Calculations on perovskite RbPdF3 with Exact exchange alone, on PBE+U's orbitals yield a first-neighbor spin coupling at the exact-exchange-only level (positive for AFM) of -32.17 meV.